DFT results

At the DFT-PBEsol level, ordered AlP0.5Sb0.5 (Pmc21, #26) shows a lowest optical phonon at the zone centre (negative if imaginary) of 50.23 cm⁻¹.
At the DFT-HSE06 level, Sr2Zn2BiSbF2 (P4mm, #99) (remark: without LO-TO splitting) shows a highest zone-center phonon frequency of 250 cm-1.
At the LAK level, ordered NaIn0.5Ga0.5H2 (Amm2, #38) (+0.8% axial strain in the [001] direction) shows a calculated smallest direct gap of 1.187 eV.
At the rev-vdW-DF2 level, Mg2BC2 (I4/mmm) shows a bulk modulus of 107 GPa.